Calculated properties

Calculations on a (110)-oriented slab of CuAu$_{2}$Ta (about 8 Å thick, with Ag for the outermost Au) with DFT (PBEsol) yield a nearest-neighbor distance averaged over all atoms of 2.649 Å, a distance between the outermost atomic planes of 6.231 Å and a nearest-neighbor distance between a substituted site and the rest of the film of 2.652 Å. With DFT (r2SCAN), we obtain for the (100) facet of AlZn$_{2}$Y$_{2}$ [No. 127] (13.8 Å film) a nearest-neighbor distance averaged over all atoms of 2.739 Å, a distance between the top and bottom atomic planes of the slab of 12.58 Å and a smallest interatomic separation of 2.516 Å. Calculations on the (110) facet of CuAg$_{9}$ [No. 123] (6.1 Å film) with DFT (r2SCAN) yield a nearest-neighbor distance averaged over all atoms of 2.789 Å, a distance between the top and bottom atomic planes of the slab of 4.100 Å and a smallest interatomic separation of 2.583 Å. Calculations on the (100) facet of Zr$_{4}$N$_{3}$ [No. 139] (11.4 Å film) with DFT (r2SCAN) yield a nearest-neighbor distance averaged over all atoms of 2.233 Å, a distance between the top and bottom atomic planes of the slab of 9.329 Å and a smallest interatomic separation of 2.179 Å.